Within r2SCAN+rVV10, the reaction MoO2Br2 → MoO2Br* + Br* on clean platinum (111) surface (1.07 nm² cell) (remark: its electronic state is in doubt) is found to have a d$_{TS}$(Mo–Br) of the bond cleaved in the reaction of 2.49 Å and a lower limit of the transition-state imaginary frequency of 26 1/cm.